RPBE predicts that an isolated Ru adatom at the B-type step (triangular microfacet) on Ag(111) (remark: the adatom is metastable, as it's lower once it enters or rearranges the surface) has an energy change on moving from the terrace to the foot of the step of -0.720 eV.